Simulation summary

We ran r²SCAN+rVV10//rev-vdW-DF2 on OH adsorbed on Rh(111) precovered with 1.3 hfac per nm² (1.57 nm² cell, hfac: hexafluoroacetylacetonate) (remark: the same calculation in rev-vdW-DF2 missed its lab check on clean surfaces; the slab's lower magnetic state isn't used) and found that its formation energy (against H2O(g) and H2(g)) is -0.31 eV.
We ran r²SCAN+rVV10//rev-vdW-DF2 on the surface reaction AlI3_ad → AlI2_ad + I_ad on Al-terminated Al3Ti(110) in the presence of 15.0 coadsorbed F per nm² (1.4 nm² cell) (remark: the same calculation in rev-vdW-DF2 missed its lab check on clean surfaces' barriers; the surface itself rearranges; it may split as it lands; the layer has a lower arrangement that the search missed; the layer rearranges into a higher form than its reference, and a lower one may exist; may include a further rebuilding of the surface; only an estimate, as no saddle converged) and found that its activation barrier from the adsorbed reactant is 1.42 eV.
When a La-for-Hf substitution next to a Lu-for-Hf substitution (LaHf–LuHf) in monoclinic hafnium oxide (charge -1, spin 1/2, about C1 symmetry, nucleus: Hf with 7 O at 2.01 to 2.32 Å, 2.07 Å from the atom with the most spin) is calculated with r²SCAN on HSE06 geometries (remark: this charge is never the stable one), the net spin on the atom (in its Voronoi cell) is -0.013 electrons.
We ran HSE06 ΔSCF on r²SCAN+rVV10 geometries on a C atom (in C8H13Pt; bonded to 3 H and C) of reacted Pt(MeCp)Me3 (split into C8H13Pt (on Ge) and CH3 (on Ge)) on clean Ge(100)-p(2×2) with buckled dimers (coverage 0.78 per nm²) (remark: not checked against measurements; other products may be lower) and found that its core-level C 1s binding-energy shift (relative to C bonded to 3 H and C in gaseous Pt(MeCp)Me3) is -0.49 eV.
When the band of the umbrella of CH3 bonded to Si (3 modes per cell) at the reacting site before the step O-SiMe3* + WF6 → O-WF5* + SiMe3F (earlier: SiMe3(NMe2) binds at O-H and loses NMe2 as HNMe2) on α-cristobalite SiO2(101) slab bearing 4.9 single silanols (≡Si-OH) per square nanometer of surface (1.6 nm² cell) is calculated with rev-vdW-DF2 (remark: not checked against measurements), the infrared intensity (per cell, field normal to the surface) is 17 km/mol.
When a Hf-for-La substitution next to a Hf-for-La substitution (HfLa–HfLa) in hexagonal lanthanum oxide (charge +1, spin 1/2, about C1 symmetry, nucleus: O with 1 Hf at 2.02 Å and 3 La at 2.46 to 2.72 Å, part of the defect, 2.02 Å from the atom with the most spin) is calculated with PBEsol on HSE06 geometries (remark: this charge is never the stable one), the isotropic ¹⁷O hyperfine coupling a is -8.54 MHz, the axial ¹⁷O hyperfine coupling b (A∥ = a + 2b) is -1.00 MHz, the quadrupole coupling eQVzz/h of ¹⁷O is 0.89 MHz and the net spin on the atom (in its Voronoi cell) is 0.010 electrons.
When the reaction ScCp3* → Sc(cyclo[CCHCHCHCH])Cp2* + H* on Al/Sc-terminated Al3Sc(111) precovered with 2.5 (Cp) per nm² (2.03 nm² cell) is calculated with RPBE//rev-vdW-DF2 (remark: the surface itself rearranges; only an estimate, as no saddle converged), the energy of the transition state less that on the clean surface, both relative to the gas is 0.94 eV.
When a Sn-for-Cd substitution (SnCd) in zinc-blende cadmium telluride (space group F-43m) is calculated with DFT-HSE06, the zero phonon line (electron capture at charge +2) is 0.92 eV, the relaxation energy (electron capture at charge +2) is 0.35 eV, the mean phonon energy (electron capture at charge +2) is 16 meV, the lower bound on the Huang Rhys factor (electron capture at charge +2) is 21.8, the classical barrier to nonradiative capture (electron capture at charge +2) is 0.23 eV and the emission peak if radiative (electron capture at charge +2) is 0.56 eV.
We ran r²SCAN-D4//ωB97X-D3(BJ) on the reactant complex of the gas-phase addition W((CH3)3CN)2(N(CH3)2)2 + CH3OH → W((CH3)3CNH)((CH3)3CN)(N(CH3)2)2(CH3O) (singlet) (remark: not checked against measurements) and found that its enthalpy at 298 K relative to the separated reactants is -28.1 kJ/mol.
When a Rh-for-Ga substitution (RhGa) in monoclinic gallium oxide (on the Ga site with 6 O neighbours at a mean 2.00 Å, net spin 2 μB at charge +2 and 1 μB at charge +1) is calculated with HSE06 + one-dimensional multiphonon theory (remark: the host also self-traps holes; the repulsion is overstated; such values missed their lab check badly, and real capture can be far faster), the direct multiphonon capture cross-section at 300 K (hole capture at charge +1) is 6.1e-22 cm², the direct multiphonon capture cross-section at 150 K (hole capture at charge +1) is 1.7e-23 cm², the direct multiphonon capture cross-section at 450 K (hole capture at charge +1) is 3.4e-21 cm², the direct multiphonon capture coefficient at 300 K (hole capture at charge +1) is 3.7e-15 cm³/s and the activation energy of the capture cross-section near 300 K (hole capture at charge +1) is 0.12 eV.
We ran HSE06 ΔSCF on r²SCAN geometries on an O atom (neighbours Ga at 1.81 Å (which has 4 O), Ga at 1.90 Å (4 O), In at 2.13 Å (6 O); 3.4 Å from the defect) at an O vacancy (charge 0; the missing O was bonded to 1 In and 2 Ga; nearest metals In at 1.5 Å, Ga at 1.9 Å, In at 3.2 Å, Ga at 3.2 Å and Ga at 3.4 Å) in amorphous In-Ga-O with In:Ga = 2:1 (remark: not checked against measurements; a learned potential made the glass; includes a lasting rearrangement of the glass) and found that its core-level O 1s binding-energy shift (relative to its element's mean in the defect-free film) is 0.26 eV.
When one impact of a neutral 50 eV Ar atom on Si(100)-(2×1), with one F on each dimer atom (incident at 55° from the normal, on a line that passes 1.84 Å from F 1.5 Å above the top and 1.23 Å from F 1.5 Å above the top, slab at 0 K) is calculated with DFT-r2SCAN (remark: not checked against measurements; one trajectory, not a mean), the lasting energy change (of the relaxed slab and whatever left it, at rest, over the untouched slab and the free projectile) is 9.38 eV.
When the transition state of the gas-phase protolysis TaCp(CO)4 + HCl → TaCl(CO)4 + CpH (singlet path) is calculated with ωB97X-D3(BJ), the magnitude of the imaginary frequency is 268 cm-1 and the total Hirshfeld charge on the first reactant's atoms is 0.42 e.
We ran ωB97M-V/SMD//B3LYP-D4 on Si–O bond cleavage in Si(OH)2F-OSi(OH)3 (a cluster model of SiO2) by H2F3⁻ in aqueous solution (3 further explicit waters, etchant at 1 mol/L, associative path) (remark: this method missed its lab check) and found that its gas-phase electronic part of the Gibbs energy barrier at 25 °C is 27.6 kJ/mol, its continuum solvation part of the Gibbs energy barrier at 25 °C is -2.3 kJ/mol, its zero-point part of the Gibbs energy barrier at 25 °C is -0.8 kJ/mol and its thermal enthalpy part of the Gibbs energy barrier at 25 °C is 0.4 kJ/mol.
We ran transition-state theory on RPBE on an isolated Sb adatom at the A step of stepped Ni(111) (square microfacet) (remark: the same calculation in r2SCAN+rVV10 missed its lab check on barriers; only a scale, as the barrier is under 3 kT) and found that its rate per path of hopping on the terrace (100 °C) is 1.1e+11 s⁻¹, its rate per path of hopping on the terrace (250 °C) is 2.4e+11 s⁻¹ and its rate per path of hopping on the terrace (400 °C) is 3.6e+11 s⁻¹.
We ran optB88-vdW on rev-vdW-DF2 geometries on an ordered monolayer of the carboxylic acid C13H26O2 (R-COOH → RCOO* + ½ H2, R = dodecyl) on bare Pt(111) (5 molecules per nm², 1 per cell) (remark: not checked against measurements; noisy by about 0.05 eV) and found that its work function of the uncoated surface is 5.99 eV.
When the band of the antisymmetric deformation of CH3 bonded to N (mixed with the umbrella of CH3 bonded to N; the lower in wavenumber of 2 such; 2 modes per cell) at the reacting site after the step SiMe3(NMe2) → SiMe3* + NMe2* on GaN(10-10), clean surface (1.0 nm² cell) is calculated with DFT-PBEsol (remark: the product may have lower forms), the harmonic wavenumber (intensity-weighted mean) is 1362 cm-1.
When a C atom (in C5H5Co; bonded to H, 2 C and Co; one of 5 alike) of the adsorbed product of the step Co(C5H5)(CO)* → Co(C5H5)* + CO* (earlier: CoCp(CO)2 dissociates at its bond to CO) on Cu(111) (clean surface) (coverage 1.14 per nm²) is calculated with PBEsol ΔSCF on r²SCAN+rVV10 geometries (remark: its lab check passed, but had no case like this; may be in another magnetic state; the product may have lower forms), the core-level C 1s binding energy (from the Fermi level, calibrated to one measured line) is 284.01 eV.
When gaseous 1,2,4,5-C6H2F4 (name: 1,2,4,5-tetrafluorobenzene) is calculated with G0W0@ωB97X-D3(BJ)//ωB97X-D3(BJ), the binding energy of occupied level 1 (counted from the highest, with levels of like energy grouped) is 9.6 eV, the binding energy of occupied level 2 (counted from the highest, with levels of like energy grouped) is 10.3 eV, the binding energy of occupied level 3 (counted from the highest, with levels of like energy grouped) is 13.0 eV, the binding energy of occupied level 4 (counted from the highest, with levels of like energy grouped) is 14.0 eV, the binding energy of occupied level 5 (counted from the highest, with levels of like energy grouped) is 14.1 eV and the binding energy of occupied level 6 (counted from the highest, with levels of like energy grouped) is 15.0 eV.
When vacancy-mediated La diffusion in ruthenium aluminide (space group Pm-3m) (starting from La on Ru's site and a vacancy of Ru, whose lowest pair has La moved to Al's site) is calculated with DFT-r2SCAN (remark: this method missed its lab check; an upper bound), the activation energy of diffusion at a fixed vacancy concentration is 1.91 eV.
We ran r²SCAN ΔSCF on r²SCAN+rVV10 geometries on an N atom (in C12H29N3Ta; bonded to 2 C and Ta; N-C 1.46 to 1.47 Å, N-Ta 2.02 Å) of the adsorbed product of the step O-H* + Ta(NtBu)(NEt2)3 → O-Ta(NtBu)(NEt2)2* + HNEt2 on hydroxylated monoclinic ZrO2(-111), with 4.5 bridging OH per nm² (coverage 0.75 per nm²) (remark: not checked against measurements; the product may have lower forms) and found that its core-level N 1s binding-energy shift (relative to N bonded to 2 C and Ta in gaseous Ta(NtBu)(NEt2)3) is -0.51 eV, its initial-state part of the N 1s shift (relative to N bonded to 2 C and Ta in gaseous Ta(NtBu)(NEt2)3) is 0.46 eV and its final-state (screening) part of the N 1s shift (relative to N bonded to 2 C and Ta in gaseous Ta(NtBu)(NEt2)3) is -0.97 eV.
We ran a mean-field microkinetic model on RPBE//rev-vdW-DF2 (worse than guessing on published processes) on the Mo(C6H6)(CO)3/N2O thermal ALD process for Mo on Mo(110) (doses: 10 Pa for 2 s then 100 Pa for 10 s, with 5 s purges) (remark: this model missed its lab check; the model has no sink for the precursor's carbon, so any that stays limits growth; saturation is unsure, as dense layers rebuild the surface; near this end, the lack of growth may be false, as a ligand can't leave in the model) and found that its lowest temperature of the ALD window (scanned from 50 to 400 °C) is 150 °C.
We ran transition-state theory on PBEsol with r²SCAN+rVV10's prefactor on Sb adatom at a close-packed Al(100) step (remark: the same calculation in r2SCAN+rVV10 missed its lab check on barriers; the prefactor is assumed, and may be tenfold off) and found that its rate per path of descending the step by exchange (25 °C) is 2.4e-06 s⁻¹, its rate per path of descending the step by exchange (100 °C) is 0.0093 s⁻¹, its rate per path of descending the step by exchange (250 °C) is 120 s⁻¹ and its rate per path of descending the step by exchange (400 °C) is 22000 s⁻¹.
We ran DFT-r2SCAN on Co on Al's site in α-Al2O3 (space group R-3c) (net spin 1 μB at charge +1 and 0 μB at charge 0) (remark: such values missed their lab check) and found that its emission width at 0 K (electron capture at charge +1) is 0.68 eV.